Computed values

## Si<sub>2</sub>Sb<sub>2</sub>H<sub>7</sub> [No. 2]
DFT-r2SCAN results
B<sub>0</sub>: 4 GPa

## AlNbCl8 [C2/m]
r2SCAN+rVV10 results
volume per atom: 27 Å3/atom